At the hybrid DFT (HSE06) level, YGaN2 (space group Pmc2_1, No. 26) shows a least vertical distance from the electrons' band to the next, near its edge, in HSE06, up to 5 eV of 2.09 eV. At the hybrid DFT (HSE06) level, ReP4 (space group P-1) (carriers: electrons) shows a least vertical distance from the electrons' band to the next, near its edge, in HSE06, up to 5 eV of 0.93 eV. At the hybrid DFT (HSE06) level, alpha-quartz-type gallium arsenate (space group P3_121, No. 152) shows a least vertical distance from the electrons' band to the next, near its edge, in HSE06, up to 5 eV of 1.36 eV. At the hybrid DFT (HSE06) level, Tl2HgSnSe4 (space group I-42m, No. 121) (carriers: electrons) shows a least vertical distance from the electrons' band to the next, near its edge, in HSE06, up to 5 eV of 1.31 eV. According to hybrid DFT (HSE06), beta-aluminum titanate has a least vertical distance from the electrons' band to the next, near its edge, in HSE06, up to 5 eV of 0.00 eV. According to hybrid DFT (HSE06), double perovskite strontium aluminum tantalate (space group Fm-3m, No. 225) has a least vertical distance from the electrons' band to the next, near its edge, in HSE06, up to 5 eV of 0.00 eV. According to hybrid DFT (HSE06), TlSbO3 (space group R-3, No. 148) has a least vertical distance from the electrons' band to the next, near its edge, in HSE06, up to 5 eV of 1.41 eV. According to hybrid DFT (HSE06), La6WO12 (space group R-3, No. 148) has a least vertical distance from the electrons' band to the next, near its edge, in HSE06, up to 5 eV of 0.07 eV. At the hybrid DFT (HSE06) level, Sr2PdO3 (space group Immm, No. 71) shows a least vertical distance from the electrons' band to the next, near its edge, in HSE06, up to 5 eV of 2.57 eV. According to hybrid DFT (HSE06), orthorhombic LaGaO3 (space group Pnma) has a least vertical distance from the electrons' band to the next, near its edge, in HSE06, up to 5 eV of 0.69 eV. At the hybrid DFT (HSE06) level, Mg2InTaO6 (space group R3, No. 146) shows a least vertical distance from the electrons' band to the next, near its edge, in HSE06, up to 5 eV of 0.79 eV. At the hybrid DFT (HSE06) level, lanthanum stannate (space group Fd-3m, No. 227) shows a least vertical distance from the electrons' band to the next, near its edge, in HSE06, up to 5 eV of 1.83 eV. At the hybrid DFT (HSE06) level, Cd2Nb2O7 (space group Fd-3m) shows a least vertical distance from the electrons' band to the next, near its edge, in HSE06, up to 5 eV of 0.81 eV. According to hybrid DFT (HSE06), LaZn2PN4 (space group I-42m) has a least vertical distance from the electrons' band to the next, near its edge, in HSE06, up to 5 eV of 1.45 eV. According to hybrid DFT (HSE06), BiMg2O2(AsO4) (space group Cmcm, No. 63) has a least vertical distance from the electrons' band to the next, near its edge, in HSE06, up to 5 eV of 0.87 eV. At the hybrid DFT (HSE06) level, AlGeTe3 (space group P-31m) (carriers: electrons) shows a least vertical distance from the electrons' band to the next, near its edge, in HSE06, up to 5 eV of 0.03 eV.